First-principles data

Ta2NbVN4 in P-6m2, vanadium-site iron (Fe(V)), 1 of 4 replaced
functional: PBEsol
substitution energy: 3.01 eV

TiPd2 in I4/mmm, titanium-site cadmium (CdTi), 1 of 9 replaced
functional: PET-MAD-S 1.6 (machine-learned potential)
substitution energy: 1.18 eV

CoFCl in P21/m, sheet, 1L nanosheet
functional: HSE06
mean electron effective mass: 7.65 m_e

zirconium silicate in I41/amd, zirconium-site tungsten (WZr), 1 of 8 replaced
functional: HSE06
theoretical widest gap near the Fermi level: 2.841 eV
theoretical gap between filled and empty levels: 1.213 eV
net spin moment of the cell: 2 μB
largest spin moment on one atom: 1.590 μB
experiment: undoped ZrSiO4 (body-centred tetragonal, I41/amd): band gap 6.5 eV (approximate)

ilmenite cadmium metastannate in R-3, tin-site yttrium (YSn), 1 of 8 replaced
functional: r2SCAN
substitution energy: -2.31 eV

Ca6Cu6As3PSb2 in P-6
functional: N12
remark: doubtful: it includes the strain energy of another functional's geometry
energy of mixing from Ca3Cu3As2Sb and Ca3Cu3P2Sb in the P-62m structure: 1.080 meV/atom

Ti4Nb2CN5 in C2/m, (100) surface, 9.1 Å film
functional: HSEsol
remark: doubtful: it includes the strain energy of another functional's geometry
surface energy: 2.82 J/m2

Ti2PdN in R-3m, (11-20) surface, 8.8 Å film
functional: MACE-MPA-0 (machine-learned potential)
surface energy: 1.88 J/m2

Zn2Cr3GaSe8 in R-3m, neutral zinc vacancy (VZn), 28-atom host supercell
functional: r2SCAN+rVV10
remark: not the ground state; doubtful: the moment doesn't fit the electron count, so bands are partly filled on this k-mesh
net spin moment of the cell: 16.4 μB
largest spin moment on one atom: 3.010 μB

Sc3Te in Cmcm
functional: HISS+SOC
theoretical band gap: 0.00 eV

Zr2NbBi in P4/mmm
functional: HSE06
theoretical band gap: 0.00 eV

CaF2-type platinum dialuminide, platinum-site antimony (SbPt), 1 of 16 replaced
functional: r2SCAN+SOC
density of states within about 0.4 eV of the Fermi level: 0.350 states/eV per atom